Calculated properties

- β-Ga2O3/β-AlIn0.5Ga0.5O3 on β-Ga2O3(001): a dielectric-dependent hybrid + spin-orbit coupling CBM of β-AlIn<sub>0.5</sub>Ga<sub>0.5</sub>O<sub>3</sub> relative to β-Ga<sub>2</sub>O<sub>3</sub> 0.167 eV, computed band gap E<sub>g</sub> of β-Ga<sub>2</sub>O<sub>3</sub> 5.041 eV, computed band gap E<sub>g</sub> of β-AlIn<sub>0.5</sub>Ga<sub>0.5</sub>O<sub>3</sub> 5.142 eV
- P63/mmc WS2(0001) on P42/mnm SnO2(101): r²SCAN+rVV10 work per unit area to separate the interface into two free surfaces 0.45 J/m2, minimum interfacial distance 2.90 angstrom, dipole potential step across the interface -0.64 eV